- rhombohedral Cd1 Ge1 P2 (space group R3m), (0001) biaxial strain, ε = +1.5%: DFT-LDA (remark: doubtful) mean Fermi velocity 3.624 10⁵ m/s
- cubic Se2 Zr1 (space group Fm-3m): r²SCAN mean Fermi velocity 3.333 10⁵ m/s
- hcp Re (space group P6_3/mmc): GGA-PBE (remark: doubtful) mean Fermi velocity 5.142 10⁵ m/s
- rhombohedral Cu1 Ni1 (space group R-3m), with the lattice vectors of IrCu: GGA-PBE mean Fermi velocity 2.885 10⁵ m/s, largest spin moment on one atom 0.324 μB
- MnRh2Ti (space group Fm-3m): r²SCAN+rVV10 (remark: doubtful) mean Fermi velocity 3.695 10⁵ m/s
- cubic Se (space group Pm-3m), +3.6% (001) biaxial strain, out-of-plane dimension fixed: GGA-PBEsol (remark: doubtful) mean Fermi velocity 14.90 10⁵ m/s, energy relative to the unstrained cell 31.36 meV/atom
- trigonal Mo1 N2 Ti1 (space group P-3m1), (0001) biaxial strain, ε = +0.5%: GGA-PBEsol mean Fermi velocity 3.445 10⁵ m/s, energy relative to the unstrained cell 0.878 meV/atom, mean in-plane stress, positive in tension 3.317 GPa
- orthorhombic Cu1 O1 S1 Sr1 (space group Pmmm): GGA-PBE mean Fermi velocity 5.112 10⁵ m/s
- rhombohedral Al1 Cu1 O2 (space group R3m): PW91 mean Fermi velocity 1.339 10⁵ m/s
- cubic Ni3 Si1 (space group Pm-3m): PW91 mean Fermi velocity 1.624 10⁵ m/s, shear modulus (Hill average) 113.9 GPa, Young's modulus (Hill average) 294.1 GPa, elastic constant C11 340.0 GPa, elastic constant C12 181.5 GPa, elastic constant C44 145.3 GPa; vs experiment: Young's modulus = 139.3 GPa
- cubic Ag1 Au1 (space group Pm-3m): MS2 (remark: doubtful) mean Fermi velocity 11.54 10⁵ m/s
- tetragonal Fe1 Ga2 Pt1 (space group P4/mmm): SCAN mean Fermi velocity 5.764 10⁵ m/s